Mg₃RhPd₂Ga₃ (P-62m, No. 189), neutral antisite rhodium on the gallium sublattice, 27-atom cell by DFT-r2SCAN -> average outward breathing displacement of the defect's nearest neighbours 0.008 Å, maximum host-atom displacement 0.329 Å
CaMgP (I4/mmm, No. 139), neutral magnesium vacancy, 30-atom cell by DFT-r2SCAN -> average outward breathing displacement of the defect's nearest neighbours -0.121 Å, maximum host-atom displacement 0.344 Å
Pb6Sn2Se7Te (Pm), neutral Sn-on-Pb antisite (site 3 of 6), 32-atom cell by DFT-r2SCAN -> average outward breathing displacement of the defect's nearest neighbours -0.039 Å, maximum host-atom displacement 0.086 Å
Ni₆InSb (P-6m2, No. 187), neutral nickel vacancy (site 2 of 2), 24-atom cell by DFT-r2SCAN -> average outward breathing displacement of the defect's nearest neighbours -0.014 Å, maximum host-atom displacement 0.116 Å
Bi4V2O11 (P-1), neutral V-on-Bi antisite (site 2 of 2), 34-atom cell by DFT-HSE06 -> average outward breathing displacement of the defect's nearest neighbours -0.233 Å, maximum host-atom displacement 1.070 Å
Na2SrPbCl6 (R3), neutral Na vacancy (site 1 of 2), 40-atom cell by DFT-r2SCAN -> average outward breathing displacement of the defect's nearest neighbours 0.112 Å, maximum host-atom displacement 0.199 Å
LiCO₂ (P2₁/c, No. 14), neutral oxygen vacancy (site 1 of 2), 32-atom cell by DFT-PBEsol -> average outward breathing displacement of the defect's nearest neighbours -0.282 Å, maximum host-atom displacement 0.286 Å
GaAlN₂ (P4/nmm, No. 129), neutral antisite aluminum on the gallium sublattice, 32-atom cell by DFT-r2SCAN -> average outward breathing displacement of the defect's nearest neighbours -0.033 Å, maximum host-atom displacement 0.039 Å
Na4LiI5 (Immm), neutral Li vacancy, 50-atom cell by DFT-r2SCAN -> average outward breathing displacement of the defect's nearest neighbours 0.141 Å, maximum host-atom displacement 0.198 Å
Hf₃ZrTi₂N₆ (P1, No. 1), neutral hafnium vacancy (site 2 of 3), 36-atom cell by DFT-r2SCAN -> average outward breathing displacement of the defect's nearest neighbours 0.080 Å, maximum host-atom displacement 0.145 Å
Sc3PdAg3O8 (C2/m), neutral O vacancy (next to 1 Ag, 1 Pd and 2 Sc), 30-atom cell by DFT-r2SCAN -> average outward breathing displacement of the defect's nearest neighbours 0.067 Å, maximum host-atom displacement 1.496 Å
Sr₃Cu₂Zn₂As₄ (P-3m1, No. 164), neutral arsenic vacancy (4-fold site), 33-atom cell by DFT-r2SCAN -> average outward breathing displacement of the defect's nearest neighbours -0.186 Å, maximum host-atom displacement 0.574 Å